Computed values

LiYS2 [P-3m1, trigonal] by WC => direction-averaged hole mass mh (harmonic mean) 0.532 mₑ
Ca4N2HBr [R-3m, rhombohedral] by PBEsol (remark: doubtful) => direction-averaged hole mass mh (harmonic mean) 2.654 mₑ
CsRbPdH4 [P-4n2, tetragonal] by SOGGA (remark: doubtful) => direction-averaged hole mass mh (harmonic mean) 8.706 mₑ
CaSc2O4 [Fd-3m] by r2SCAN+D3(BJ) => direction-averaged hole mass mh (harmonic mean) 1.556 mₑ
RbSnInBr6 [P312] by HISS (remark: doubtful) => direction-averaged hole mass mh (harmonic mean) 6.740 mₑ
ordered Ga0.5Al0.5Se [P-6m2, hexagonal] by r2SCAN+D3(BJ) => direction-averaged hole mass mh (harmonic mean) 0.406 mₑ
BaSrScTaO6 [Cm, monoclinic] by LDA (remark: doubtful) => direction-averaged hole mass mh (harmonic mean) 1.766 mₑ
ordered Cd0.75Hg0.25S0.25Se0.25Te0.5 [Amm2, orthorhombic] by HSE06 => direction-averaged hole mass mh (harmonic mean) 0.204 mₑ, Hg4SSeTe2–Cd4SSeTe2 mixing energy (Amm2 endmembers as reference) 4.671 meV/atom
SrGa2Se2Te2 [Cccm, orthorhombic] by PBEsol (remark: doubtful: two programs disagree under PBEsol) => direction-averaged hole mass mh (harmonic mean) 0.582 mₑ
Tl2SCl6 [Fm-3m, cubic] by PBEsol => direction-averaged hole mass mh (harmonic mean) 1.145 mₑ, VRH shear modulus G 10.04 GPa, Hill Young's modulus EH 25.86 GPa, elastic tensor component C11 30.28 GPa, elastic tensor component C12 15.41 GPa
Sr4N2HCl [R-3m] by optPBE-vdW (remark: doubtful) => direction-averaged hole mass mh (harmonic mean) 2.997 mₑ
Li3AgGe2O6 [P21, monoclinic] by r2SCAN (remark: doubtful) => direction-averaged hole mass mh (harmonic mean) 4.083 mₑ
K2Al2P2S [C2/m, monoclinic] by r2SCAN => direction-averaged hole mass mh (harmonic mean) 0.569 mₑ
ordered In0.5Ga0.5Se0.75S0.25 [Pm, monoclinic] by PBEsol (remark: doubtful: the gap is so narrow that the bands may be inverted) => direction-averaged hole mass mh (harmonic mean) 0.461 mₑ
ordered Hf0.5Ti0.5S2 [C2/c, monoclinic] by SOGGA => direction-averaged hole mass mh (harmonic mean) 0.609 mₑ
Se2PtS6 [C2/m, monoclinic] by rev-vdW-DF2 (remark: doubtful) => direction-averaged hole mass mh (harmonic mean) 0.949 mₑ
ordered VSeBr0.75Cl0.25 [Cm, monoclinic] by HSE06+D3(BJ) => direction-averaged hole mass mh (harmonic mean) 0.843 mₑ, max. atomic spin moment ms 2.022 Bohr magnetons
Sc2InYN4 [P4mm, tetragonal] by PBEsol => direction-averaged hole mass mh (harmonic mean) 0.380 mₑ, VRH shear modulus G 120.0 GPa, Hill Young's modulus EH 295.3 GPa, elastic tensor component C11 366.2 GPa, elastic tensor component C12 79.88 GPa
GaAlB2As4 [Amm2] by vdW-DF2 => direction-averaged hole mass mh (harmonic mean) 0.106 mₑ
Bi4SOSe2Cl4 [Cm, monoclinic] by HSE06+D3(BJ) => direction-averaged hole mass mh (harmonic mean) 0.929 mₑ, ω_max(Γ) of the simulation cell 475.4 cm-1
SnBi4Se7 [P-3m1, trigonal] by LDA (VWN) (remark: doubtful: the gap is so narrow that the bands may be inverted) => direction-averaged hole mass mh (harmonic mean) 0.235 mₑ
In2Ga3AlP2As4 [P1, triclinic] by LDA => direction-averaged hole mass mh (harmonic mean) 0.146 mₑ, Ga5AlP2As4–In5AlP2As4 mixing energy (R3 endmembers as reference) 10.54 meV/atom
HfMnCoGe [F-43m, cubic] by r2SCAN => direction-averaged hole mass mh (harmonic mean) 0.368 mₑ
BaGeP2 [I-42d, tetragonal] by LDA (remark: doubtful: the gap is so narrow that the bands may be inverted) => direction-averaged hole mass mh (harmonic mean) 0.319 mₑ
FrAg4Br5 [Immm, orthorhombic] by PBEsol (remark: doubtful) => direction-averaged hole mass mh (harmonic mean) 0.579 mₑ
CsAuH2 [R-3m, rhombohedral] by r2SCAN (remark: doubtful: it relaxed to a cell whose proportions differ from the given one's by over 8%) => direction-averaged hole mass mh (harmonic mean) 1.175 mₑ
ordered Mg0.8Zn0.2O [R3m, rhombohedral] by r2SCAN+D4 => direction-averaged hole mass mh (harmonic mean) 1.102 mₑ
Cd3As2O8 [P-1, triclinic] by r2SCAN => direction-averaged hole mass mh (harmonic mean) 1.694 mₑ
AgTl2TaO4 [Cm, monoclinic] by PBEsol => direction-averaged hole mass mh (harmonic mean) 1.280 mₑ
BaSeBr [Immm, orthorhombic] by PBEsol (remark: doubtful) => direction-averaged hole mass mh (harmonic mean) 1.910 mₑ
LaSc2In3N6 [P3m1, trigonal] by r2SCAN (remark: doubtful) => direction-averaged hole mass mh (harmonic mean) 0.505 mₑ
CsScTe2 [Ama2, orthorhombic] by r2SCAN (remark: doubtful) => direction-averaged hole mass mh (harmonic mean) 1.640 mₑ